Task: estimate the DFT (PBEsol) result for A15 Mo3Al(321) surface (space group Pm-3n).
Answer: surface formation energy 3.3 J/m2

Task: estimate the DD-r²SCANH with spin-orbit coupling result for ZnBeAlPN4 (space group P21/c).
Answer: minimum direct energy gap less the fundamental gap with the dielectric-dependent hybrid DD-r²SCANH 0.34 eV

Task: estimate the r2SCAN meta-GGA result for ZrW2O6 (space group P21/c).
Answer: magnetic moment 0.0 Bohr magnetons per atom

Task: estimate the r²SCAN+rVV10 result for Zn2InAl3Se8 (space group P-4).
Answer: cell volume per atom 25 A^3/atom

Q: What does r2SCAN meta-GGA give for NiPtSi2 (space group Pmc21)?
A: The enthalpy of formation is -0.6 eV atom⁻¹.

Q: What does r²SCAN+U give for Ba5Co5O13F(010) surface (space group Cc) (remark: with the H2O split)?
A: The energy of adsorption of H2O at a metal or metalloid ion site is -1.47 eV and the ΔΔE_ads(CO − H2O) at a metal/metalloid ion site is 1.13 eV.

Q: What does r²SCAN+rVV10 give for Sr3IrO6 (space group Fddd)?
A: The crystal density is 6.30 g cm⁻³, the energy relative to competing phases is 50 meV/atom and the cohesive energy per atom is 5.37 eV atom⁻¹.

Task: estimate the r2SCAN meta-GGA result for Pd2Cu10AgAu11 (space group P4/mmm).
Answer: bulk modulus B 156 GPa

Q: What does r²SCAN+rVV10 give for As2S3 (space group P63cm)?
A: The bulk modulus B is 15 GPa.
When As2S3 (amorphous) is measured, the bulk modulus is 13 GPa.

Task: estimate the r2SCAN meta-GGA result for Ir2(SO4)3(001) surface (space group P21/c).
Answer: ionisation energy 7.0 eV

Q: What does r²SCANh give for Rb3La2AuS4 (space group R-3m)?
A: The cell volume per atom is 32 A^3/atom.

Q: What does r²SCAN+rVV10 give for Mg7TeI12 (space group R-3)?
A: The enthalpy of formation is -1.2 eV atom⁻¹.

Task: estimate the DD-r²SCANH result for baddeleyite-type TiO2 (space group P21/c).
Answer: computed Eg 3.9 eV
As measured, TiO2 (phase not stated) has a band gap of 3.03 eV (300 K).

Task: estimate the r2SCAN meta-GGA result for FeAs3 (space group P21/c).
Answer: bulk modulus B 70 GPa

Task: estimate the r2SCAN meta-GGA result for ReIrAl3 (space group Cmcm).
Answer: magnetic moment 0.0 Bohr magnetons per atom

Q: What does r²SCAN+U give for 2H delafossite CuAlO2?
A: The computed volume deformation potential aV of the bandgap is -3.57 eV, the dE_g/dP is 20.0 meV per GPa and the computed direct-gap volume deformation potential aV is 0.99 eV.

Q: What does HSE06 hybrid DFT give for MgCd2BeS4 (space group I-4)?
A: The computed direct gap Eg^dir is 3.33 eV, the computed band-gap energy (incl. SOC) is 3.30 eV, the crystal density is 3.74 g cm⁻³ and the energy relative to competing phases is 39 meV/atom.

Q: What does r2SCAN meta-GGA give for RbKSn2O3 (space group R-3m)?
A: The magnetic moment is 0.0 Bohr magnetons per atom.

Q: What does OFR2 give for Ti33N40 (space group P4/m)?
A: The enthalpy of formation is -1.8 eV atom⁻¹.

Q: What does r²SCAN+rVV10 give for CuCrO4 (space group P21/m)?
A: The crystal density is 4.28 g cm⁻³, the energy relative to competing phases is -56 meV/atom and the cohesive energy per atom is 4.69 eV atom⁻¹.

Q: What does r2SCAN meta-GGA give for Hf8CN4(01-15) surface (space group R-3m)?
A: The surface formation energy is 2.4 J/m2.

Task: estimate the r²SCAN+rVV10 result for Y3O3BrF2 (space group P-3m1).
Answer: enthalpy of formation -3.9 eV atom⁻¹

Q: What does r2SCAN meta-GGA give for BeAl4B2O10 (space group P-1)?
A: The crystal density is 3.75 g cm⁻³, the energy relative to competing phases is 71 meV/atom and the cohesive energy per atom is 6.47 eV atom⁻¹.

Task: estimate the r²SCAN, initial state alone result for wurtzite-derived BeCN2 (element: Be).
Answer: average Be 1s binding energy in the initial-state approximation 108.49 eV and span of 1s core-level energies over all beryllium sites without final-state effects 0.00 eV

Task: estimate the r2SCAN meta-GGA result for YThSi2(210) surface (space group P21/m) (remark: on (210)).
Answer: N2 dissociation barrier starting from the gas-phase molecule at the r2SCAN level 0.00 eV

Task: estimate the r2SCAN meta-GGA result for Co2Ni8Ge (space group C2/m).
Answer: magnetic moment 0.8 Bohr magnetons per atom

Task: estimate the r2SCAN meta-GGA result for CaMg2As2 (space group P-3m1).
Answer: enthalpy of formation -1.1 eV atom⁻¹

Task: estimate the r2SCAN meta-GGA result for D03 FeCo3(110) surface.
Answer: r²SCAN ΔE_ads(O) -0.57 eV

Task: estimate the G₀W₀@r²SCAN (with r²SCAN's spin-orbit coupling added) result for Hg2CdZnSeS3 (space group Cm).
Answer: computed G0W0+SOC direct band gap 1.21 eV and computed energy difference between the lowest direct and fundamental quasiparticle gaps (G₀W₀ including spin–orbit coupling) 0.00 eV

Task: estimate the r2SCAN meta-GGA result for TcRu3O(0001) surface (space group P-3m1).
Answer: work function φ 7.0 eV

Q: What does r2SCAN meta-GGA give for Sr2SnSe3 (space group C2/c)?
A: The crystal density is 4.91 g cm⁻³, the energy relative to competing phases is 38 meV/atom and the cohesive energy per atom is 4.10 eV atom⁻¹.

Q: What does r²SCAN+rVV10 give for Y2CdSe4(130) surface (space group Cmc21)?
A: The ionisation energy is 5.2 eV.